Simulation summary

An O atom (of a hydroxyl; neighbours Zn at 2.05 Å (which has 4 O), Zn at 2.06 Å (4 O), Zn at 2.08 Å (5 O); H at 0.985 Å; 0.98 Å from the defect) at interstitial H (charge +1; as a hydroxyl; nearest metals Zn at 2.5 Å, Zn at 2.5 Å, Zn at 2.6 Å, Zn at 2.6 Å and Zn at 2.6 Å) in amorphous indium zinc oxide with an atomic In:Zn ratio of 1:3 was studied in r2SCAN meta-GGA (remark: such values missed their lab check; a learned potential made the glass; includes a lasting rearrangement of the glass), where its ¹⁷O C_Q equals -4.62 MHz and its quadrupolar asymmetry equals 0.87.
An ordered monolayer of the carboxylic acid C5H10O2 (R-COOH → RCOO* + H*, R = butyl, H* on a surface anion) on bare (001)-oriented monoclinic WO₃ surface (packing density 1.84 molecules/nm², 1 per supercell) was studied in rev-vdW-DF2 (remark: this kind of calculation missed its lab check; such changes were mostly too negative; protons moved, so the layer isn't quite the equation's product), where its WF shift vs. uncoated substrate (flat-band vacuum-level step) equals -1.41 eV.
the 8-formula-unit SrTiO₃ perovskite supercell with 4 Ba substituted for Sr (one quasi-random cell, (001) film clamped to the lattice of SrVO3, space group P42mc, pseudocubic axes a ≤ b) was studied in DFT (PBEsol) (remark: the same calculation in PBEsol on the r2SCAN+rVV10 structure missed its lab check; for one orientation of the dopants), where its ε_∞ along a equals 5.98, its ion-clamped dielectric constant along b equals 5.98 and its high-frequency dielectric constant along c equals 5.06.
4H-SiC (P63mc) with As on 2.08% of the C sites (1.0×10²¹ cm⁻³) (periodic array of neutral dopants, site beside 4 Si (hexagonal), at the undoped r2SCAN lattice, site symmetry 3m, no spin-orbit coupling) was studied in TASK on r²SCAN geometries (remark: the same calculation in HSE06 missed its lab check; another form is close in energy, and other methods may prefer it), where its rigid-band electron optical effective mass of the undoped host at equal carrier density equals 0.416 m₀ and its unscreened plasma energy E_p for an equal density of conduction electrons in the frozen band structure of the undoped crystal equals 1.83 eV.
Within rev-vdW-DF2, CHCHCHCHCH adsorbed on the Rh(111) surface precovered with 4.0 × 10^14 CO/cm² (1.01 nm² surface supercell) is found to have a closest C(ads)–Rh(surf) contact of 2.02 Å and a maximum C–C bond distance in the adsorbate of 1.46 Å.
Within LAK on r²SCAN geometries, an O atom (bonded to 3 In and 1 Zn; 3.81 Å from the defect) at an O vacancy (charge 0; the missing O was bonded to 1 In, 1 Ga and 1 Zn; nearest metals Ga at 1.6 Å, Zn at 1.7 Å, In at 2.3 Å, In at 3.0 Å and Zn at 3.1 Å) in amorphous In-Ga-Zn-O (In:Ga:Zn = 4:2:3) (remark: such values missed their lab check; a learned potential made the glass) is found to have a ¹⁷O C_Q of 3.94 MHz.
The etch step (*N)2SiF2 + HF(g) + HF(g) → (*N)SiF3 + *NH + HF(g) (HF breaking the Si-N back bond, with a second HF as the proton's relay; once the site has reacted with 1 HF) on amorphous Si₃N₄ surface bearing 4.3 fluorine atoms and 4.3 NH groups per square nanometer (Si center, neighbors before reaction F (1.58 Å), F (1.58 Å), N (1.72 Å) and N (1.74 Å), scission of the 1.72 Å bond, 1.16 nm² cell) was studied in HSE06-D3(BJ)//r²SCAN+rVV10 (remark: not checked against measurements; one patch of a glass that a learned potential made; one site of one small amorphous model; the surface is metastable, as it has a lower form), where its ΔE_ads of the co-adsorbed reactant pair (negative if favorable) equals -0.90 eV and its ΔE_r for the most favorable site identified (isolated reactants → isolated products) equals -1.38 eV.
Within ωB97M-V//ωB97X-D3(BJ), gaseous CH2FCl (name: chlorofluoromethane) is found to have an energy of the relaxed cation relative to the cation at the neutral geometry of -0.12 eV.
Within rev-vdW-DF2//r²SCAN+rVV10, the etch reaction CaF2(s) + CH3COOH(g) → CaF(CH3COO)(g) + HF(g) of bulk CaF2 in Fm-3m (remark: only r2SCAN+rVV10 has a lab check's verdict) is found to have a ΔE_overall per atom removed of 3.78 eV.
Within rev-vdW-DF2, the reaction Cu(hfac)2* → Cu(CF3C(O)CC(CF3)O)(hfac)* + H* on Al-terminated θ-CuAl2(001) precovered with 2.7 CH3 per nm² (1.83 nm² cell, hfac: hexafluoroacetylacetonate) (remark: the barrier may be too high, as the path starts above the reactants' lowest state; the surface itself rearranges) is found to have a length of the breaking C-H bond in the transition state of 1.83 Å, a magnitude of the imaginary frequency at the transition state in the rigid-slab approximation of 1308 cm⁻¹, a net atomic Bader charges summed over the adsorbate in the transition state of -6.08 e and a ZPE difference between transition state and initial state of -0.23 eV.
cyclic CH(CH₃)CH₂CH₂CH₂CH₂ adsorbed on the Pt(111) surface was studied in r²SCAN+rVV10//rev-vdW-DF2 (remark: the same calculation in rev-vdW-DF2 missed its lab check), where its surface binding energy of the adsorbate, E_b (negative if bound) equals -0.98 eV and its ΔE_form (ref. CH₄(g) and H₂(g)) equals 3.58 eV.
Within ωB97M-V//ωB97X-D3(BJ), gaseous MoCl3(PMe3)2⁺ (cation of: trichlorobis(trimethylphosphine)molybdenum) is found to have a GS spin multiplicity of 3.
Within HSE06 hybrid DFT, an O vacancy with added 2 H near the interface of amorphous HfO2 on amorphous InGa3Zn2O8 (5.8 Å into the amorphous HfO2 from interface 1) (remark: one site in one model; a lower structure may be missing; the passivant doesn't stay bonded at the defect; not checked against measurements) is found to have a binding energy of 2 H relative to free atoms (positive = bound), with the Fermi level at the valence band maximum of amorphous InGa₃Zn₂O₈ of 11.08 eV, an energy released on binding 2 free H atoms, for E_F at mid-gap of amorphous InGa₃Zn₂O₈ of 8.22 eV and an E_b relative to 2 free H atoms (positive if bound), E_F at the CBM of a-InGa₃Zn₂O₈ of 5.36 eV.
the gas-phase dissociative electron attachment e⁻ + HMe-amd → CH3NHC(CH3)NCH2⁻ + H (parent molecule: N,N'-dimethylacetamidine) was studied in PBE0-D3(BJ)//ωB97X-D3(BJ) (remark: not checked against measurements), where its thermodynamic energy threshold E_thr at 0 K equals 3.48 eV.
Within rev-vdW-DF2 with HSE06 band edges, Ir on Hf's site in HfO2 in Pca21 (with the pure elements as reservoirs) (remark: not checked against measurements) is found to have a formation energy for E_F in the middle of the band gap of 9.77 eV and an energetically most favorable charge state, Fermi level halfway between VBM and CBM of -1 e.
Within r2SCAN meta-GGA, cleavage through a sheet of interstitial H in the (111) plane of Cu in Fm-3m (4.52 H per nm² or 1 per 4 primitive cells of the plane, neutral cell, cut between atomic planes 2.06 Å apart, with H on the relaxed surface after cleaving) is found to have a work function φ (of the face with H) of 4.83 eV.